Compound, Symmetry, System, Theory, Remark, Result
individual Ta adatom on the TiN(111) slab whose next-layer N sites are saturated with adsorbed NH, -, -, RPBE, "the same calculation in r2SCAN+rVV10 missed its lab check on metal adatoms; the adatom is metastable, as it's lower once it enters or rearranges the surface; it has partly or wholly broken a bond of the surface; an idealized termination", "adatom adsorption energy E_ads (gas-phase atom as zero, negative if bound) -6.937 eV"
oxygen vacancy in amorphous In–Ga–Zn–O (In:Ga:Zn = 2:1:2), -, mean over sites, HSE06 (relaxed in HSE06) + transition-state theory with r²SCAN prefactors, a learned potential made the glass; not checked against measurements, "log10(rate/s⁻¹) at T = 100 °C, vacancy migration by the lowest-barrier single hop, charge +2 4.7; log10(rate/s⁻¹) at T = 250 °C, vacancy migration by the lowest-barrier single hop, charge +2 7.1; log10(rate/s⁻¹) at T = 400 °C, vacancy migration by the lowest-barrier single hop, charge +2 8.5"
2H-WS2, "P6_3/mmc, hexagonal", As interstitial defect, HSE, a lower state may be missing; this method missed its lab check, lower end of the stable charge-state range -1 e
additional titanium atom in the amorphous Ta4N5 matrix, -, "relaxed from the largest voids, mean over sites", RPBE on r²SCAN geometries, the same calculation in r2SCAN missed its lab check; a learned potential made the glass; some hops end in hardly any well; single hops understate the barrier to diffusion, "minimum single-hop barrier 1.51 eV; insertion energy at the transition state of the easiest hop, with respect to bulk Ti 0.15 eV"
amorphous InGaZnO4 quenched at 270 K/ps, -, "O atom (bonded to 1 In, 1 Ga and 1 Zn; to 2 In, 1 Ga and 1 Zn without the defect; 2.33 Å from the defect) at an O vacancy holding two H (charge +2; as one H on metal and a hydroxyl; the missing O was bonded to 2 In and 2 Zn; nearest metals Zn at 1.7 Å, Zn at 1.9 Å, In at 2.9 Å, In at 3.4 Å and Ga at 3.5 Å)", r²SCAN, "not checked against measurements; a learned potential made the glass; includes a lasting rearrangement of the glass; without the cell's charged background, about 0.2 eV higher per unit of positive charge; with the core hole its sign may differ", initial-state O 1s binding energy relative to the average for oxygen in the defect-free film -0.39 eV; initial-state O 1s core-level binding energy shift relative to the same atom in the defect-free structure -0.28 eV
cubic InP, "F-43m, cubic", "substitutional Te on the P site, in the growth that favours it most, with chemical potentials relative to the elements of -0.88 eV for Te and -0.71 eV for P", r²SCAN+rVV10 with HSE06 band edges, not checked against measurements, ΔE_f(q = +1) with the Fermi energy at the VBM -0.59 eV; E_form (E_F at midgap) 0.12 eV
M-phase (P21/c) Hf0.5Zr0.5O2 (110) film with 8 layers of metal ions and vacuum on both sides, -, "Hf and Zr in alternate planes, with 1 × (O replaced by 2 F) on each face per 38 Å² cell", r²SCAN+rVV10, the same calculation in HSE06 missed its lab check; the k-mesh can miss a band edge, bulk-referenced IP of the surface with the higher vacuum energy 8.42 eV; bulk-based ionization potential (IP) of the surface with lower E_vac 8.37 eV
β-Si3N4(0001) with 6.0 Si-H and 6.0 NH per nm², -, "reaction N-H* + HfCl4 → N-HfCl3* + HCl, 1.50 nm² cell", optB88-vdW//r²SCAN+rVV10, r2SCAN+rVV10 missed its lab check on barriers; a lower path may exist, activation energy from the adsorbed state 2.19 eV; ΔE‡ relative to the separated reactants 1.45 eV
aqueous [TaO(H3SiO4)(OH)3(H2O)]⁻ ion, -, "octahedral, singlet, ligand bound by 1 O, protonated at O ×3; ligand, in any protonation state: silicate", B3LYP-D4/C-PCM with 12 explicit outer waters, -, average distance between Ta and the ligand's coordinating O 2.014 Å; d_avg(Ta=O) 1.779 Å; Ta–O(H) bond length (avg.) 2.029 Å; mean Ta–O(H2O) bond length 2.484 Å; number of solute–H···OH₂ hydrogen bonds to the outer waters 5; number of hydrogen bonds donated to the solute by outer-shell water molecules 8
"hydroxylated monoclinic HfO2(-111), with 2.3 terminal OH and 2.3 bridging OH per nm²", -, "surface O atom (bonded to H and 2 Hf; 0.3 Å below the adsorbate-free surface's top heavy atom) beside the adsorbed product of the step O-H* + SiMe3(NMe2) → O-SiMe3* + HNMe2, coverage 0.76 per nm²", r²SCAN+rVV10, the product may have lower forms, O–H bond length 0.96 Å; shortest O–Hf bond length 2.19 Å; largest bonded O–Hf distance 2.30 Å
amorphous Ga2O3, -, "O atom (neighbours Ga at 1.83 Å (which has 3 O), Ga at 1.89 Å (3 O), Ga at 2.01 Å (6 O); 2.16 Å from the defect) at an O vacancy holding one H (charge 0; as H on metal; the missing O was bonded to 3 Ga; nearest metals Ga at 1.4 Å, Ga at 1.8 Å, Ga at 2.6 Å, Ga at 3.4 Å and Ga at 3.5 Å)", r²SCAN, a learned potential made the glass; this form is never the stable one in HSE06, s-projected atomic spin population (PAW sphere) 0.005 electrons; p contribution to the atom's net spin in its projector augmented-wave (PAW) sphere 0.067 electrons
an O vacancy near the interface of orthorhombic Hf0.5Zr0.5O2(100) on amorphous SiO2, -, "0.7 Å into the orthorhombic Hf0.5Zr0.5O2 from interface 1, at a site bonded to 1 Hf + 1 Zr", TASK, one site in one model; shallow levels aren't counted, thermodynamically stable charge state at E_F = E_VBM of orthorhombic Hf0.5Zr0.5O2 2 e; most stable charge state for E_F at the conduction band minimum of orthorhombic Hf0.5Zr0.5O2 0.00 e